First-principles data

gas-phase reaction InMe2(nBu) → InHMe2 + C4H8, C4H8: 1-butene by ωB97M(2)//PBE0-D3(BJ) (remark: not checked against measurements) → H_TS − H_reactants at 298 K, single step 141.7 kJ/mol
an O vacancy with added N near the interface of amorphous HfO2 on amorphous InGa3Zn2O8, 2.0 Å into the amorphous HfO2 from interface 1 by r2SCAN (remark: one site in one model; includes a wider rearrangement of the stack; a lower structure may be missing; not checked against measurements) → N binding energy at fixed charge state q = +2 (free-atom reference, positive = bound) 1.35 eV, binding energy of N relative to a free N atom (positive if bound), Fermi level at the VBM of amorphous InGa3Zn2O8 5.85 eV, dissociation energy for release of a free N atom, E_F at midgap of a-InGa3Zn2O8 4.14 eV, binding energy E_b referenced to an isolated N atom, positive for a bound state, for the Fermi level at the conduction band minimum of amorphous InGa3Zn2O8 2.43 eV
EtOH adsorbed on Si(111), with one Cl on each top Si atom, undissociated, 0.87 molecules/nm² by r²SCAN+rVV10 → E_def(surface) 0.00 eV, E(adsorbate in adsorbed geometry) − E(relaxed free adsorbate) 0.00 eV, adsorbate-surface interaction energy E_int at the adsorbed geometry -0.24 eV, E_c^nl contribution to E_ads -0.15 eV
amorphous 1:3:6 indium-gallium-zinc oxide, Zn atom (bonded to 4 O; 3.44 Å from the defect) at an O vacancy (charge 0; the missing O was bonded to 1 Ga and 3 Zn; nearest metals Ga at 1.6 Å, Zn at 1.6 Å, Zn at 1.9 Å, Zn at 2.5 Å and Zn at 3.3 Å) by r2SCAN (remark: not checked against measurements; a learned potential made the glass; with the core hole its sign may differ) → Zn 1s XPS binding energy shift (initial-state approximation) referenced to the mean of all Zn sites in the defect-free film -0.11 eV, defect-induced initial-state shift in the Zn 1s binding energy of the same atom -0.03 eV
(0001) LaF3, ligand transfer F* + Hacac → acac* + HF, which hands acac to a top La atom (originally bonded to 9 F), simulation cell with a 1.33 nm² cross-section parallel to the surface by HSE06-D3(BJ)//r²SCAN+rVV10 (remark: not checked against measurements; other bonds change too; the product has a lower form) → ΔE_r from isolated reactants to desorbed products 0.32 eV, desorption energy of the gaseous reaction product 0.87 eV
dissociative electron capture by gaseous SiHFI to give SiFI⁻ and atomic hydrogen by CCSD(T)//ωB97X-D3(BJ) (remark: not checked against measurements) → 0 K thermochemical limit for the reaction 0.79 eV
4H-SiC, oxygen dopant on a carbon site (O_C), 4H, hex. C site, net charge +2, 1E+20 defects/cc, excl. free-carrier scattering, orientation avg. by r²SCAN + T-matrix and Boltzmann transport (remark: this method missed its lab check on dopants that give free carriers; the defect's scattering is probably a little low) → relative decrease in lattice thermal conductivity κ_L at 300 K 44 %, extra thermal resistivity at T = 300 K 1.8 m K/kW
As_S in free-standing monolayer 1T-SnS2 by r²SCAN+rVV10 + spin-orbit coupling (remark: the same atoms are lower as another defect; such values missed their lab check) → transition level ε(+2/+1) measured from the VBM -0.28 eV, transition level ε(+2/+1) measured down from the CBM 2.24 eV, vacuum-referenced (+2/+1) charge transition level -7.39 eV
perovskite SrTiO3 with 7 Ca for Sr in 8 formula units, one quasi-random cell, stress-free, space group Pm, pseudocubic axes a ≤ b ≤ c, single domain at 0 K and fixed strain by PBEsol (remark: the same calculation in r2SCAN+rVV10 missed its lab check; a very soft mode makes the permittivity uncertain along one axis; functionals disagree over twofold along one direction; functionals disagree on how polar it is; the cell is polar, so this may be a frozen ferroelectric's response; omits the quantum motion that keeps real SrTiO3 non-polar) → smallest principal component of the static permittivity tensor 288, intermediate principal value of the static permittivity tensor 520, static relative permittivity ε_r (maximum principal value) 790
gaseous RhClBr⁺, triplet, cation of: bromochlororhodium by B2GP-PLYP-D3(BJ)//ωB97X-D3(BJ) (remark: the singlet is spin-contaminated, so the true gap is probably about twice this; a ground state's spin is unsure; spin-contaminated) → relative electronic energy of the singlet (triplet = 0) 0.27 eV
alpha-Al2O3 in R-3c, No. 167, sodium dopant on an aluminum site (Na_Al) by HSE06 (remark: the host's gap may be too narrow) → transition level ε(0/-1) measured from the VBM 0.68 eV, transition level ε(0/-1) measured down from the CBM 7.43 eV, transition level ε(-1/-2) measured from the VBM 1.57 eV, transition level ε(-1/-2) measured down from the CBM 6.54 eV
gaseous TaI2, name: tantalum diiodide by B2GP-PLYP-D3(BJ)//ωB97X-D3(BJ) (remark: not checked against measurements; a ground state's spin is unsure) → vertical ionization energy 7.40 eV, adiabatic ionization potential 7.20 eV, adiabatic EA 1.84 eV
the reaction Ru(chd)(CO)3(g) + 2 [Al(CH3)2Cl]2(g) → RuAl2(s) + 2 Al(CH3)Cl2(g) + chd(g) + 3 CO(g) + 6 CH3(g), chd: 1,3-cyclohexadiene by CCSD(T) with measured sublimation enthalpies and rev-vdW-DF2's formation energy of the solid → enthalpy change of the reaction at 298 K 12.88 eV
a-HfO2 slab with 6.7 surface OH per nm², tetrakis(ethylmethylamido)hafnium adsorbed on a full inhibitor layer of aniline (bound by aniline + OH* → C6H6N* + H2O; 4.2 per nm²), less one molecule per cell,, A = 1.19 nm², P = 10 Pa by transition-state theory on optB88-vdW//r²SCAN+rVV10 (remark: not checked against measurements; crowded by its periodic images; one patch of a glass that a learned potential made; with estimated vibrations) → log10(equilibrium coverage) of the molecularly adsorbed species at 250 °C, as a fraction of sites and with reactions neglected -5.1
(Zn, Si)-codoped w-AlN with Zn on 25% and Si on 25% of cation sites, no applied stress, one SQS realization with cell contents Al24Zn12Si12N48 by LDA → open-circuit longitudinal sound velocity along the c axis 9.96 km/s
clean TiN(100) versus amorphous HfO2 with a surface OH density of 6.7 per nm², initial uptake of tetrakis(dimethylamido)hafnium after the inhibitor butanethiol (100 Pa; a full layer wherever it stays), precursor partial pressure 10 Pa by transition-state theory on optB88-vdW//r²SCAN+rVV10 (no better than guessing on published processes) (remark: r2SCAN+rVV10 missed its lab check on sticking probabilities; first steps on ideal surfaces, not a film's selectivity; one patch of a glass that a learned potential made; the limits are for a further step that takes 1 s or no time; this approach missed its lab check on selectivity; uptake on HfO2 may be too low; uptake on TiN(100) is rough) → lower bound of log10 of the TiN(100)-to-HfO2 uptake-rate ratio at 150 °C -69.1, lower bound of log10 of the TiN(100)-to-HfO2 uptake-rate ratio at 250 °C -58.0, lower bound of log10 of the TiN(100)-to-HfO2 uptake-rate ratio at 350 °C -50.5, upper-bound log10 uptake-rate ratio TiN(100)/HfO2 at 150 °C -65.7, upper-bound log10 uptake-rate ratio TiN(100)/HfO2 at 250 °C -53.2, upper-bound log10 uptake-rate ratio TiN(100)/HfO2 at 350 °C -44.7
In on Ta's site in amorphous Ta2N, mean over sites by RPBE on r²SCAN geometries (remark: not checked against measurements; a learned potential made the glass) → substitution energy relative to bulk In and bulk Ta 2.28 eV
low-density a-InGaZnO4 model with ρ = 5.53 g·cm⁻³, O atom (bonded to 2 In and 1 Zn; 3.47 Å from the defect) at interstitial H (charge +1; as a hydroxyl; nearest metals Ga at 2.4 Å, Ga at 2.5 Å, In at 2.7 Å, Ga at 2.8 Å and In at 3.5 Å) by r2SCAN (remark: such values missed their lab check; a learned potential made the glass) → NQCC C_Q for ¹⁷O 5.05 MHz, EFG tensor asymmetry 0.43
gas-phase dissociative electron attachment e⁻ + Ta(NtBu)(OH)2 → Ta(NtBu)(OH)⁻ + OH by PBE0-D3(BJ)//ωB97X-D3(BJ) (remark: not checked against measurements) → 0 K thermochemical limit for the reaction 4.62 eV
SiBr3I(ads) → SiBr2I(ads) + Br(ads) on Si-terminated tetragonal MoSi2(112) by RPBE//rev-vdW-DF2 (remark: an adsorbate has partly split; the reactant is unbound in this method, so this means little; the top lies below the separated reactants or products) → barrier height from the adsorbed reactant to the transition state -0.01 eV
free pair of neutral hydrogen and potassium atoms, different orbitals for different spins, lowest state found by scalar-relativistic Hartree-Fock (remark: unlike r2SCAN's) → number of excess majority-spin electrons at a distance of 0.2 Å 0.00, number of excess majority-spin electrons at a distance of 0.9 Å 2
an isolated pair of neutral Ca and Rb atoms, lowest electronic state found by scalar-relativistic r²SCAN → energy gap between the two lowest electronic configurations found at 1.8 Å 0.12 eV, energy gap between the two lowest electronic configurations found at 2 Å 0.21 eV, energy gap between the two lowest electronic configurations found at 2.2 Å 0.41 eV, energy gap between the two lowest electronic configurations found at 2.4 Å 0.48 eV, energy gap between the two lowest electronic configurations found at 2.6 Å 0.47 eV, energy gap between the two lowest electronic configurations found at 2.8 Å 0.39 eV
gaseous HfCp(OH)3 by PBE0-D3(BJ) → shortest center-to-ligand Hf-C distance 2.514 Å, longest Hf-C bond length, centre to ligand 2.521 Å, r(Hf-O) between the central atom and the ligand 1.936 Å, intrinsic atomic orbital charge on the central Hf 1.55 e, q(Hf) of the central atom from Bader analysis 2.59 e
monoclinic (P21/c) Hf0.5Zr0.5O2 with Ce on 6.25% of the cation sites, clamped to the polar phase's (111) plane at 0% biaxial strain, in its own lowest orientation, one quasi-random Hf15Zr15Ce2O64 cell by r²SCAN+rVV10 (remark: not checked against measurements; the monoclinic phase is strongly distorted) → tr(ε^S)/3 (static, relative) 34.5, clamped out-of-plane static permittivity, long axis ≈55° and twofold axis ≈55° from the film normal, normal within its acute angle 27.4, mean electronic dielectric constant 4.85, ε_min^S (static, smallest principal value) 17.7, intermediate principal static dielectric constant (strain-clamped) 26.1, largest eigenvalue of the static dielectric tensor at fixed strain 59.8